Simulation summary

r2SCAN predicts that monoclinic Rb₂KLuF₆ has a magnetic moment of 0.0 μB/atom.